HSE06 ΔSCF on r2SCAN geometries run on zinc-blende GaAs [F-43m], Sn on Ga's site next to a vacancy of As, charge 0, atom: Sn with 3 As at 2.68 to 2.72 Å, part of the defect (remark: such values missed their lab check, which had only other elements; one k-point can split like atoms by about 0.3 eV) finished: ΔEB(Sn 3d) relative to Sn_Ga (q = +1) = -1.09 eV
r2SCAN ΔSCF run on α-GaN, Sn(Ga)-Ca(Ga), charge 0, atom: Sn with 4 N at 2.00 to 2.06 Å, part of the defect (remark: such values missed their lab check, which had only other elements) finished: ΔEB(Sn 3d) relative to Sn_Ga (q = +1) = -0.49 eV, initial-state term of ΔEB(Sn 3d) (reference: Sn on the Ga site, defect charge +1) = -0.49 eV, final-state component of the Sn 3d CLS (vs. Sn_Ga with q = +1) = 0.00 eV